- Mg6 Pd1 (Cmcm), (001) surface, outermost layer a half-occupied layer of Mg, subsurface 2 Mg: r²SCAN work function φ 3.74 eV
- In3 Te4 (R-3m), (0001) surface, outermost layer Te, subsurface In: r2SCAN+rVV10 work function φ 5.06 eV
- Al1 Mn1 Si1 (I4mm), (001) surface, outermost layer Si, subsurface Mn: r²SCAN work function φ 4.39 eV
- Nb4 S8 V1 (P6_3/mmc), (10-11) surface, outermost layer 2 S, subsurface V, 2 S, 2 S and 4 Nb: r²SCAN work function φ 5.59 eV